aqueous half-reaction [SnF2(OH)4]²⁻ + 2 H⁺ + 2 e⁻ ⇌ [SnF2(OH)2]²⁻ + 2 H2O by PBE0-D3(BJ)/SMD//B3LYP-D4 with no outer waters (remark: the same calculation in ωB97M-V/SMD missed its lab check; the method's mean absolute error on like measurements is 0.38 V) -> standard half-cell reduction potential versus SHE -0.02 V
aqueous half-reaction [Co(C3H4N2)(H2O)5]³⁺ + e⁻ ⇌ [Co(C3H4N2)(H2O)5]²⁺, ligand, in any protonation state: pyrazole by r2SCAN-D4/SMD//B3LYP-D4 with no outer waters and a literature proton hydration energy (remark: the same calculation in ωB97M-V/SMD missed its lab check; the method's mean absolute error on like measurements is 0.26 V) -> standard half-cell reduction potential versus SHE 1.81 V
reduction half-reaction [FeCl₂(H₂O)₄]⁺ + e⁻ → [FeCl₂(H₂O)₄] in water by r2SCAN-D4/SMD//B3LYP-D4 with 12 explicit outer waters (remark: the method's mean absolute error on like measurements is 0.30 V) -> standard half-cell reduction potential versus SHE 0.41 V
aqueous half-reaction [MoO3F(H2O)]⁻ + H2O + e⁻ ⇌ [MoOF(OH)4]²⁻ by ωB97M-V/C-PCM//B3LYP-D4 with no outer waters and a literature proton hydration energy (remark: the same calculation in ωB97M-V/SMD missed its lab check) -> standard half-cell reduction potential versus SHE -0.87 V
aqueous half-reaction [Mn(OH)3(H2O)3] + e⁻ ⇌ [Mn(OH)3(H2O)2]⁻ + H2O by r2SCAN-D4/SMD//B3LYP-D4 with 12 explicit outer waters (remark: the method's mean absolute error on like measurements is 0.30 V) -> standard half-cell reduction potential versus SHE -0.35 V
aqueous half-reaction [Ru(H2PO4)(H2O)5]²⁺ + e⁻ ⇌ [Ru(H2PO4)(H2O)5]⁺, ligand, in any protonation state: phosphate by r2SCAN-D4/SMD//B3LYP-D4 with 12 explicit outer waters (remark: the method's mean absolute error on like measurements is 0.30 V) -> standard half-cell reduction potential versus SHE -0.46 V
aqueous half-reaction [SbOF2(OH)3]²⁻ + 2 H⁺ + 2 e⁻ ⇌ [SbF2(OH)3]²⁻ + H2O by r2SCAN-D4/SMD//B3LYP-D4 with 12 explicit outer waters (remark: the method's mean absolute error on like measurements is 0.30 V; a species often fell apart among outer waters) -> standard half-cell reduction potential versus SHE 0.41 V
the aqueous half-reaction [VO2(OH)2]⁻ + H2O + H⁺ + e⁻ ⇌ [VO(OH)3(H2O)]⁻ by ωB97M-V/SMD//B3LYP-D4 with no outer waters (remark: this method missed its lab check; the method's mean absolute error on like measurements is 0.49 V) -> standard half-cell reduction potential versus SHE 0.30 V
the aqueous half-reaction [TeO(OH)5]⁻ + 2 H⁺ + 2 e⁻ ⇌ [TeO2(OH)(H2O)]⁻ + 2 H2O by ωB97M-V/SMD//B3LYP-D4 with 12 explicit outer waters (remark: the method's mean absolute error on like measurements is 0.19 V) -> standard half-cell reduction potential versus SHE 0.93 V
aqueous half-reaction [RuF(H2O)5]³⁺ + e⁻ ⇌ [RuF(H2O)5]²⁺ by ωB97M-V/C-PCM//B3LYP-D4 with no outer waters and a literature proton hydration energy (remark: the same calculation in ωB97M-V/SMD missed its lab check) -> standard half-cell reduction potential versus SHE 3.55 V
aqueous half-reaction [Te(OH)6] + 2 H⁺ + 2 e⁻ ⇌ [TeO(OH)2(H2O)2] + H2O by PBE0-D3(BJ)/SMD//B3LYP-D4 with 12 explicit outer waters (remark: the method's mean absolute error on like measurements is 0.19 V) -> standard half-cell reduction potential versus SHE 0.98 V
the aqueous half-reaction [MnO3(OH)] + e⁻ ⇌ [MnO3(OH)]⁻ by ωB97M-V/SMD//B3LYP-D4 with no outer waters and a literature proton hydration energy (remark: this method missed its lab check; the method's mean absolute error on like measurements is 0.49 V) -> standard half-cell reduction potential versus SHE 2.16 V
aqueous half-reaction [Ru(OH)(H2O)5]²⁺ + H⁺ + e⁻ ⇌ [Ru(H2O)6]²⁺ by r2SCAN-D4/SMD//B3LYP-D4 with no outer waters (remark: the same calculation in ωB97M-V/SMD missed its lab check; the method's mean absolute error on like measurements is 0.26 V) -> standard half-cell reduction potential versus SHE 0.07 V
aqueous half-reaction [MoO2F4]²⁻ + H⁺ + e⁻ ⇌ [MoOF4(OH)]²⁻ by LC-ωPBE-D3(BJ)/SMD//B3LYP-D4 with no outer waters (remark: the same calculation in ωB97M-V/SMD missed its lab check; the method's mean absolute error on like measurements is 0.44 V) -> standard half-cell reduction potential versus SHE 0.43 V
aqueous half-reaction [SnF(OH)5]²⁻ + 2 H⁺ + 2 e⁻ ⇌ [SnF(OH)3]²⁻ + 2 H2O by PBE0-D3(BJ)/SMD//B3LYP-D4 with no outer waters (remark: the same calculation in ωB97M-V/SMD missed its lab check; the method's mean absolute error on like measurements is 0.38 V) -> standard half-cell reduction potential versus SHE -0.06 V
aqueous half-reaction [SeO2(OH)2] + 2 e⁻ ⇌ [SeO3]²⁻ + H2O by ωB97M-V/SMD//B3LYP-D4 with no outer waters and a literature proton hydration energy (remark: this method missed its lab check; the method's mean absolute error on like measurements is 0.49 V) -> standard half-cell reduction potential versus SHE 0.70 V
aqueous half-reaction [Fe(CN)4(H2O)2]⁻ + e⁻ ⇌ [Fe(CN)4(H2O)2]²⁻, ligand, in any protonation state: cyanide by r2SCAN-D4/SMD//B3LYP-D4 with no outer waters and a literature proton hydration energy (remark: the same calculation in ωB97M-V/SMD missed its lab check; the method's mean absolute error on like measurements is 0.26 V; a species may have a lower form) -> standard half-cell reduction potential versus SHE 0.20 V
the aqueous half-reaction [SnF2(OH)2(H2O)2] + 2 H⁺ + 2 e⁻ ⇌ [SnF2(H2O)] + 3 H2O by ωB97M-V/SMD//B3LYP-D4 with no outer waters (remark: this method missed its lab check; the method's mean absolute error on like measurements is 0.49 V) -> standard half-cell reduction potential versus SHE 0.39 V
aqueous half-reaction [Cu(NH3)4(H2O)]²⁺ + e⁻ ⇌ [Cu(NH3)4]⁺ + H2O by PBE0-D3(BJ)/SMD//B3LYP-D4 with 12 explicit outer waters (remark: the method's mean absolute error on like measurements is 0.19 V) -> standard half-cell reduction potential versus SHE -0.16 V
aqueous half-reaction [MoF2(OH)2(H2O)2] + e⁻ ⇌ [MoF2(OH)2(H2O)2]⁻ by r2SCAN-D4/SMD//B3LYP-D4 with 12 explicit outer waters (remark: the method's mean absolute error on like measurements is 0.30 V) -> standard half-cell reduction potential versus SHE -0.50 V
aqueous half-reaction [MoO2Cl(OH)(H2O)2] + e⁻ ⇌ [MoOCl(OH)3(H2O)]⁻ by PBE0-D3(BJ)/SMD//B3LYP-D4 with 12 explicit outer waters (remark: the method's mean absolute error on like measurements is 0.19 V) -> standard half-cell reduction potential versus SHE 0.01 V
aqueous half-reaction [Ir(NH3)5(H2O)]⁴⁺ + e⁻ ⇌ [Ir(NH3)5(H2O)]³⁺ by ωB97M-V/SMD//B3LYP-D4 with 12 explicit outer waters (remark: the method's mean absolute error on like measurements is 0.19 V) -> standard half-cell reduction potential versus SHE 2.34 V
half-cell reaction [Fe(OH)₂(H₂O)₄]⁺ + H⁺ + e⁻ → [Fe(OH)(H₂O)₅]⁺ in water by ωB97M-V/SMD//B3LYP-D4 with no outer waters (remark: this method missed its lab check; the method's mean absolute error on like measurements is 0.49 V) -> standard half-cell reduction potential versus SHE 1.05 V
aqueous half-reaction [Sn(H2PO4)(OH)3(H2O)2] + 2 e⁻ ⇌ [Sn(HPO4)(OH)2]²⁻ + 3 H2O, ligand, in any protonation state: phosphate by PBE0-D3(BJ)/SMD//B3LYP-D4 with 12 explicit outer waters (remark: the method's mean absolute error on like measurements is 0.19 V) -> standard half-cell reduction potential versus SHE 0.02 V
aqueous half-reaction [WO2(OH)(H2O)3]⁺ + e⁻ ⇌ [WO(OH)3(H2O)2] by PBE0-D3(BJ)/SMD//B3LYP-D4 with no outer waters and a literature proton hydration energy (remark: the same calculation in ωB97M-V/SMD missed its lab check; the method's mean absolute error on like measurements is 0.38 V) -> standard half-cell reduction potential versus SHE -0.31 V
electrode reaction [SnF₃(OH)₂(H₂O)]⁻ + 2 H⁺ + 2 e⁻ = [SnF₃]⁻ + 3 H₂O in water by DLPNO-CCSD(T)/CBS//B3LYP-D4 plus ωB97M-V/SMD solvation with no outer waters (remark: the same calculation in ωB97M-V/SMD missed its lab check; the method's mean absolute error on like measurements is 0.29 V) -> standard half-cell reduction potential versus SHE 0.29 V
aqueous half-reaction [Au(H2O)4]³⁺ + 2 e⁻ ⇌ [Au(H2O)2]⁺ + 2 H2O by PBE0-D3(BJ)/SMD//B3LYP-D4 with 12 explicit outer waters (remark: the method's mean absolute error on like measurements is 0.19 V) -> standard half-cell reduction potential versus SHE 1.47 V
aqueous half-reaction [CeO(H2O)6]²⁺ + e⁻ ⇌ [Ce(OH)2(H2O)5]⁺ by PBE0-D3(BJ)/SMD//B3LYP-D4 with 12 explicit outer waters (remark: the method's mean absolute error on like measurements is 0.19 V) -> standard half-cell reduction potential versus SHE 1.20 V
the aqueous half-reaction [MnO4]⁻ + H⁺ + e⁻ ⇌ [MnO3(OH)]⁻ by LC-ωPBE-D3(BJ)/SMD//B3LYP-D4 with no outer waters (remark: the same calculation in ωB97M-V/SMD missed its lab check; the method's mean absolute error on like measurements is 0.44 V) -> standard half-cell reduction potential versus SHE 1.63 V
the aqueous half-reaction [Au(OH)(H2O)3]²⁺ + 2 e⁻ ⇌ [Au(OH)(H2O)] + 2 H2O by ωB97M-V/SMD//B3LYP-D4 with no outer waters and a literature proton hydration energy (remark: this method missed its lab check; the method's mean absolute error on like measurements is 0.49 V) -> standard half-cell reduction potential versus SHE 1.81 V
aqueous half-reaction [RuF2(OH)3(H2O)]⁻ + e⁻ ⇌ [RuF2(OH)3(H2O)]²⁻ by PBE0-D3(BJ)/SMD//B3LYP-D4 with 12 explicit outer waters (remark: the method's mean absolute error on like measurements is 0.19 V) -> standard half-cell reduction potential versus SHE 0.14 V
aqueous half-reaction [Fe(OH)2(H2O)4]⁺ + e⁻ ⇌ [Fe(OH)2(H2O)3] + H2O by PBE0-D3(BJ)/SMD//B3LYP-D4 with no outer waters and a literature proton hydration energy (remark: the same calculation in ωB97M-V/SMD missed its lab check; the method's mean absolute error on like measurements is 0.38 V) -> standard half-cell reduction potential versus SHE 0.21 V